RPBE run on single Ir adatom at a close-packed step of fcc Co(100) (remark: the adatom is metastable, as it's lower once it enters or rearranges the surface) finished: distance to the closest Co atom at the foot of the step = 2.45 Å, Bader partial charge at the base of the step = -0.56 e, magnitude of the Hirshfeld spin moment at the step's foot = 1.25 Bohr magnetons